RbMnBiCl6 in P312, #149 by DFT-LDA => maximum atom-resolved spin moment 4.231 μ_B, MAE (positive for easy axis) 0.032 meV atom⁻¹, Ku 0.176 MJ/m³, local orbital moment on the most magnetic species 0.007 μ_B